Computed values

| crystal | system | method | remark | shortest Ag-Ag distance [Å] | shortest Ag-Rh distance [Å] | Bader charge of the Ag solute [e] | expansion normal to the boundary, relative to the clean one [Å] |
|---|---|---|---|---|---|---|---|
| Ag at the Σ3 (112)[1-10] symmetric tilt grain boundary in fcc Rh | substituting for Rh, 5.65 solute atoms per nm² | r2SCAN | the solute changed the boundary's structure | 2.69 | 2.69 | 0.09 | 0.13 |